Relaxed structures from a DFT study of an O vacancy near the interface of amorphous Al2O3 on β-Ga2O3(-201)

They can include metastable forms and reference structures, such as a clean host or a free molecule. Learned potentials proposed many of the starting structures, and made any amorphous part.

A periodic cell (Al96Ga120O323, charge +1, net moment 1 μB), relaxed in HSE06:
539
Lattice="10.9108 10.5813 0 -10.2616 10.5813 0 0 0 25.3893" pbc="T T T"
Al 0.467 9.933 0.034
Al 0.796 20.53 0.024
Ga -4.617 8.69 0.112
Ga 5.972 8.694 0.113
Ga 3.677 6.667 0.218
Ga 3.999 17.242 0.218
Ga -0.706 2.267 0.349
Ga 1.693 4.245 0.428
Ga -2.426 10.732 0.427
Ga 8.167 10.736 0.425
Ga -0.386 12.835 0.362
Ga 2.01 14.82 0.442
O 3.38 4.862 0.811
O -5.14 6.948 0.768
O 5.449 6.952 0.769
O 3.698 15.439 0.815
O -2.98 9.082 1.023
O 7.612 9.084 1.019
O 0.994 2.678 1.068
O 0.406 5.522 1.066
O -5.82 9.959 1.099
O 4.763 9.957 1.104
O 1.313 13.253 1.077
O -4.053 14.597 1.145
O 0.725 16.102 1.07
O -2.191 6.138 1.167
O -0.667 11.053 1.179
O 9.926 11.057 1.172
O -6.37 12.498 1.229
O 4.208 12.493 1.24
O 6.533 14.601 1.157
O -1.869 16.72 1.168
O 2.612 7.695 1.292
O -0.097 8.497 1.321
O -8.735 10.433 1.316
O 1.846 10.429 1.323
O -3.614 12.019 1.253
O 6.978 12.019 1.259
O 2.937 18.276 1.289
O 0.229 19.08 1.315
O -1.765 3.39 1.42
O -1.438 13.971 1.422
Ga -4.135 5.893 2.009
Ga -3.809 16.477 2.01
Ga -5.922 14.349 2.078
Ga 4.662 14.346 2.081
Ga -1.898 8.033 2.185
Ga -7.368 9.282 2.157
Ga 3.216 9.28 2.165
Ga -8.186 12.189 2.226
Ga 2.398 12.186 2.235
Ga 1.364 17.775 2.248
Ga -1.572 18.614 2.183
Ga 1.04 7.193 2.252
Ga -5.193 11.38 2.41
Ga 5.391 11.378 2.414
Ga -1.208 4.952 2.481
Ga -2.993 13.486 2.47
Ga 7.595 13.486 2.476
Ga -0.885 15.532 2.483
Ga 0.255 10.113 2.634
Ga 0.583 20.694 2.625
O 4.936 5.32 3.11
O -3.473 7.37 3.14
O 7.114 7.372 3.141
O 5.258 15.9 3.11
O 2.762 3.219 3.15
O 3.082 13.8 3.155
O -0.692 6.719 3.264
O -6.944 10.975 3.293
O 3.637 10.972 3.3
O -4.756 13.112 3.333
O 5.829 13.109 3.332
O -0.369 17.3 3.264
O -2.921 4.641 3.36
O 2.075 6.034 3.433
O -6.299 8.191 3.416
O 4.286 8.19 3.422
O 1.481 8.837 3.418
O -1.337 9.461 3.45
O 9.253 9.459 3.443
O -2.599 15.222 3.362
O 2.397 16.615 3.43
O 1.809 19.417 3.41
O 0.623 1.085 3.475
O -4.133 10.262 3.509
O 6.453 10.259 3.508
O 0.941 11.667 3.485
O -0.062 3.933 3.571
O -1.943 12.354 3.604
O 8.648 12.352 3.6
O 0.257 14.514 3.578
Ga 3.785 6.498 3.958
Ga -4.601 8.541 4.009
Ga 5.985 8.54 4.014
Ga 4.108 17.081 3.951
Ga -0.579 2.269 4.144
Ga 1.661 4.36 4.068
Ga 1.981 14.943 4.07
Ga -2.474 10.691 4.162
Ga 8.115 10.689 4.152
Ga -0.26 12.852 4.156
Ga -0.826 6.878 5.137
Ga -0.503 17.455 5.136
Ga -3.021 4.762 5.208
Ga -7.059 11.097 5.152
Ga 3.519 11.098 5.159
Ga -4.877 13.226 5.194
Ga 5.706 13.223 5.191
Ga -2.7 15.344 5.212
Ga 1.711 19.529 5.249
Ga 1.381 8.952 5.258
O -1.317 5.204 5.726
O 0.853 7.276 5.746
O -7.514 9.428 5.745
O -5.362 11.539 5.718
O 5.219 11.537 5.715
O 7.401 13.659 5.748
O -0.997 15.783 5.734
O 1.178 17.854 5.741
O 3.067 9.43 5.755
O -3.186 13.661 5.761
O 1.507 4.481 5.936
O 3.674 6.598 5.869
O -4.718 8.703 5.895
O 5.866 8.699 5.9
O 1.823 15.062 5.938
O 3.999 17.179 5.861
O -0.706 2.384 5.994
O -4.168 5.952 5.956
O -1.969 8.05 5.961
O 0.211 10.161 6.005
O -2.574 10.839 6.006
O 8.014 10.831 5.994
O -8.183 12.286 5.978
O 2.39 12.286 5.983
O -0.392 12.968 6.008
O -6.024 14.413 5.96
O 4.556 14.411 5.951
O -3.846 16.53 5.968
O -1.647 18.621 5.964
O 0.54 20.738 5.989
Ga -6.483 8.347 6.936
Ga 4.1 8.345 6.943
Ga 5.179 15.959 6.938
Ga 0.509 1.13 6.979
Ga 2.689 3.247 6.98
Ga -0.29 4.138 6.982
Ga 4.857 5.375 6.957
Ga 1.906 6.227 6.958
Ga -3.531 7.486 6.955
Ga 7.054 7.481 6.966
Ga -1.355 9.587 6.994
Ga 9.234 9.584 6.981
Ga -4.33 10.485 6.979
Ga 6.255 10.477 6.97
Ga 0.826 11.715 6.996
Ga -2.159 12.61 7.029
Ga 8.433 12.604 7.009
Ga 3.005 13.83 6.974
Ga 0.023 14.72 6.996
Ga 2.226 16.808 6.955
O 2.85 18.36 7.945
O 0.925 2.899 7.992
O -1.855 3.571 8.001
O 3.109 5.024 7.999
O 0.348 5.659 7.996
O -5.31 7.123 7.974
O 5.272 7.121 7.988
O 2.523 7.782 7.953
O -3.131 9.229 7.995
O 7.455 9.225 7.99
O -5.872 9.891 7.974
O 4.711 9.893 7.973
O -0.954 11.363 8.025
O 9.641 11.356 7.999
O -3.718 12.027 8.023
O 6.868 12.024 7.995
O 1.236 13.482 8.005
O -1.536 14.154 8.032
O 3.429 15.602 7.987
O 0.67 16.24 8.005
O -2.503 6.424 8.22
O -0.32 8.524 8.232
O -8.718 10.643 8.218
O 1.859 10.649 8.238
O -6.531 12.774 8.232
O 4.044 12.771 8.217
O -4.371 14.898 8.244
O 6.216 14.899 8.213
O -2.185 16.996 8.24
O 0.008 19.103 8.22
Ga -3.009 4.757 8.79
Ga -0.808 6.843 8.784
Ga 1.379 8.959 8.772
Ga -7.022 11.085 8.757
Ga 3.563 11.085 8.76
Ga -4.854 13.225 8.824
Ga 5.729 13.223 8.781
Ga -2.689 15.336 8.836
Ga -0.488 17.431 8.785
Ga 1.707 19.539 8.761
Ga 0.801 3.032 9.848
Ga -5.414 7.241 9.837
Ga 7.345 9.356 9.848
Ga 2.997 5.142 9.87
Ga 5.167 7.233 9.855
Ga -3.241 9.355 9.854
Ga -1.077 11.487 9.881
Ga 9.525 11.479 9.853
Ga 1.104 13.617 9.861
Ga 3.307 15.719 9.853
O 0.308 1.35 10.401
O 2.496 3.462 10.414
O -3.729 7.678 10.426
O 6.856 7.681 10.425
O -1.556 9.801 10.43
O 9.034 9.8 10.411
O 0.614 11.942 10.438
O 2.805 14.044 10.41
O 4.995 16.159 10.43
O 4.679 5.574 10.469
O -0.361 4.221 10.624
O -6.578 8.422 10.62
O 4.008 8.425 10.634
O 1.254 9.08 10.637
O -4.391 10.556 10.643
O 6.186 10.562 10.609
O -7.136 11.208 10.621
O 3.441 11.21 10.626
O 8.367 12.677 10.625
O 5.619 13.342 10.647
O 1.581 19.66 10.622
O -3.11 4.879 10.661
O 1.837 6.325 10.68
O -0.913 6.975 10.655
O -2.213 12.672 10.717
O -4.943 13.347 10.701
O -0.054 14.783 10.684
O -2.8 15.448 10.717
O 2.155 16.902 10.669
O -0.595 17.562 10.654
Ga -1.914 3.637 11.635
Ga -5.953 9.968 11.616
Ga 4.64 9.98 11.618
Ga 1.675 10.85 11.627
Ga -8.911 10.852 11.615
Ga 6.808 12.098 11.632
Ga 0.26 5.747 11.669
Ga -2.696 6.607 11.69
Ga 2.451 7.867 11.665
Ga -0.501 8.722 11.66
Ga -3.787 12.091 11.696
Ga -6.73 12.986 11.668
Ga 3.854 12.983 11.655
Ga -1.615 14.23 11.725
Ga 6.022 15.095 11.695
Ga 0.582 16.34 11.67
Ga -2.386 17.217 11.701
Ga 2.775 18.445 11.65
Ga -0.181 19.312 11.655
Ga -4.553 15.097 11.789
O 0.107 10.287 12.626
O -8.28 12.379 12.634
O 2.297 12.389 12.638
O 0.438 20.865 12.616
O -4.265 6.051 12.695
O -2.058 8.143 12.661
O -7.723 9.601 12.655
O 2.861 9.608 12.671
O -5.55 11.737 12.721
O 5.051 11.748 12.706
O 7.251 13.867 12.721
O -6.148 14.532 12.686
O 4.445 14.533 12.652
O -3.946 16.668 12.723
O -1.741 18.753 12.664
O -0.876 2.572 12.826
O -1.467 5.392 12.753
O 0.67 7.539 12.796
O -4.924 8.894 12.846
O 5.677 8.927 12.84
O 7.843 11.026 12.832
O -1.143 16.022 12.764
O 1.001 18.123 12.775
O 1.283 4.673 12.862
O -2.756 11.001 12.88
O -3.301 13.865 12.891
O 1.609 15.264 12.869
O 3.446 6.851 12.968
O -0.602 13.201 12.982
O 3.776 17.421 12.951
Ga 9.54 11.477 13.344
Ga 0.818 2.987 13.385
Ga -3.231 9.312 13.38
Ga 7.365 9.355 13.416
Ga -1.053 11.466 13.367
Ga 1.142 13.585 13.38
Ga 3.286 15.724 13.444
Ga 2.949 5.152 13.456
Ga -5.434 7.245 13.453
Ga 5.143 7.293 13.461
Al -7.823 9.721 14.418
Al 2.768 9.729 14.438
Al -5.66 11.759 14.514
Al 5.002 11.773 14.504
Al 7.211 13.933 14.512
Al -1.434 5.439 14.56
Al 0.539 7.643 14.607
Al -1.135 16.193 14.552
Al 0.873 18.253 14.583
Al -3.35 13.865 14.757
O -6.173 10.114 14.936
O 4.423 10.153 14.938
O -4.032 12.224 15.035
O 6.622 12.325 14.984
O -2.048 3.844 15.061
O 0.168 5.973 15.116
O -8.986 10.815 15.141
O 0.506 16.592 15.112
O 0.723 2.898 15.213
O 2.127 8.248 15.173
O -3.315 9.369 15.246
O 1.604 10.829 15.162
O -1.216 11.518 15.197
O 9.407 11.566 15.183
O 1.084 13.463 15.223
O 5.986 15.068 15.204
O 2.47 18.816 15.154
O 2.858 5.045 15.265
O -2.59 6.596 15.286
O -5.257 7.313 15.31
O 5.32 7.394 15.311
O 7.252 9.51 15.256
O 3.871 12.884 15.348
O -4.594 15.088 15.251
O 3.204 15.613 15.253
O -2.268 17.301 15.331
O -6.765 12.878 15.369
O -0.291 19.356 15.388
O -0.646 8.73 15.455
Al -4.171 5.998 15.909
Al -3.856 16.671 15.888
Al -3.077 11.039 16.03
Al -8.433 12.279 16.015
Al 2.247 12.273 15.969
Al 7.62 11.259 16.116
Al -6.236 14.48 16.101
Al 4.389 14.471 16.11
Al -0.952 2.719 16.203
Al -5.075 8.967 16.171
Al 5.548 9.072 16.174
Al -0.153 10.364 16.214
Al 10.498 10.362 16.159
Al -2.156 8.078 16.338
Al -0.45 13.323 16.271
O -2.31 13.573 16.406
Al 1.728 15.778 16.447
Al 1.347 5.163 16.452
Al 8.443 8.355 16.451
Al 2.304 8.335 16.979
O -4.66 10.608 17.024
O 5.936 10.734 17.045
Al 2.637 18.895 16.955
O 0.109 1.371 17.119
O 8.291 12.828 17.064
O -0.111 4.167 17.18
O 8.711 10.212 17.236
O 0.355 11.969 17.182
O 0.293 14.772 17.179
O 1.474 6.799 17.345
O -3.82 8.037 17.332
O -6.657 8.996 17.255
O 3.916 9.07 17.26
O -1.932 10.469 17.289
O 2.64 4.191 17.436
O -3.657 5.224 17.395
O 6.744 8.148 17.356
O 3.014 14.796 17.429
O -3.419 15.976 17.431
O 1.824 17.375 17.351
O 0.999 9.491 17.455
O -7.671 11.575 17.538
O 2.903 11.634 17.541
O 1.339 20.032 17.456
O -5.178 14.137 17.645
O -1.297 7.147 17.698
O 5.422 14.089 17.674
O -0.952 17.82 17.703
Al -6.191 10.673 17.897
Al 4.399 10.734 17.917
Al -3.291 14.149 17.919
Al 7.295 13.965 18.09
Al -9.205 10.999 18.292
Al 1.385 11.029 18.294
Al -2.392 5.908 18.386
Al -2.07 16.602 18.352
Al 3.809 4.144 18.721
Al 0.313 7.398 18.705
Al 4.154 14.715 18.738
Al 0.653 18.037 18.695
Al 8.125 11.13 18.828
Al -0.368 4.09 18.914
Al -2.484 11.083 18.895
O -3.546 12.558 18.941
Al -0.033 14.738 18.913
O -1.787 14.878 18.858
O -2.123 4.228 18.984
Al -3.953 8.249 19.111
Al 6.621 8.303 19.127
O 6.946 12.492 19.173
O 0.101 5.735 19.56
O 2.097 7.912 19.615
O -5.829 11.038 19.62
O 0.433 16.361 19.56
O 2.427 18.497 19.624
O 4.17 5.583 19.658
O -3.106 6.789 19.733
O -5.659 8.36 19.697
O 4.914 8.361 19.712
O -3.05 9.608 19.735
O 7.55 9.655 19.72
O 4.672 11.038 19.662
O 4.507 16.164 19.666
O -2.775 17.423 19.736
O 0.479 2.871 19.852
O -0.292 8.582 19.919
O 9.482 11.28 19.885
O 0.765 13.484 19.858
O 0.044 19.185 19.931
O -9.085 10.759 19.958
O 1.471 10.767 19.958
O -1.145 11.264 19.953
O -6.754 13.523 19.975
O 3.795 13.535 20
Al -6.974 7.197 20.119
Al 3.605 7.193 20.123
Al -4.977 12.682 20.184
Al 5.532 12.654 20.281
Al 1.961 3.063 20.807
Al 1.228 9.105 20.845
Al -6.148 9.742 20.782
Al 4.41 9.728 20.799
Al 2.246 13.666 20.818
Al -0.05 1.283 20.911
Al -1.518 9.586 20.906
Al 9.064 9.619 20.877
Al 0.26 11.858 20.929
O -4.414 14.31 20.909
Al 1.563 19.695 20.853
O 6.121 14.305 20.969
Al 5.042 5.303 21.317
Al 0.325 5.803 21.31
Al 5.349 15.889 21.348
Al 0.648 16.421 21.31
Al -2.599 6.486 21.412
Al -2.271 17.093 21.405
O 1.676 4.654 21.654
O 1.981 15.254 21.67
O -1.347 5.228 21.843
O -6.488 6.878 21.797
O 4.098 6.861 21.798
O -7.651 9.442 21.751
O 2.912 9.426 21.761
O -1.023 15.822 21.826
O 1.58 1.83 21.95
O -1.93 8.018 21.933
O 0.026 10.226 21.934
O -4.78 12.06 21.887
O -1.605 18.623 21.932
O 0.345 20.833 21.921
O 0.905 7.309 21.996
O 5.722 12.057 21.972
O 1.881 12.419 21.953
O 1.235 17.917 22.006
O -4.18 6.242 22.083
O 6.41 6.242 22.073
O -5.033 9.331 22.074
O 5.543 9.325 22.079
O -1.085 2.213 22.242
O -2.427 10.522 22.346
O 8.148 10.555 22.327
O -0.768 12.787 22.253
O 4.296 4.381 22.711
Al -4.091 10.656 22.742
Al 6.486 10.654 22.749
Al -4.635 13.704 22.715
Al -5.1 7.657 22.822
Al 5.484 7.65 22.822
Al 5.924 13.718 22.763
O 4.606 14.996 22.766
Al -1.7 3.73 22.91
Al -1.367 14.32 22.903
Al 2.665 4.758 23.151
Al -0.992 11.224 23.235
Al 9.592 11.234 23.22
Al 2.966 15.346 23.171
O -3.4 3.692 23.489
Al -7.474 9.418 23.546
O -3.07 14.272 23.469
Al 3.102 9.412 23.555
Al 1.738 1.728 23.674
Al 0.983 7.365 23.729
Al -1.957 8.299 23.681
Al 2.054 12.306 23.678
Al 1.306 17.962 23.739
Al -1.632 18.886 23.678
O -3.666 7.974 23.985
O 6.919 7.974 23.982
O 2.066 3.417 24.139
O -7.205 11.12 24.09
O 3.372 11.117 24.096
O 2.371 13.995 24.146
O 2.21 6.132 24.199
O -0.716 7.042 24.242
O -6.314 8.17 24.179
O 4.268 8.164 24.18
O 2.523 16.723 24.212
O -0.393 17.631 24.243
O 1.529 8.945 24.264
O 1.86 19.543 24.258
O 0.242 1.035 24.358
O -0.843 4.15 24.417
O -1.163 9.726 24.416
O 9.423 9.735 24.404
O 0.563 11.607 24.364
O -4.987 12.982 24.362
O 5.59 12.998 24.406
O -0.523 14.744 24.411
O -4.396 10.5 24.491
O 6.186 10.5 24.498
O -2 12.254 24.685
O 8.588 12.257 24.683
Al -5.771 11.553 25.137
Al 4.808 11.553 25.144
Al -3.453 13.454 25.128
Al 7.138 13.454 25.147
Al -0.999 5.662 25.303
Al -0.676 16.249 25.303
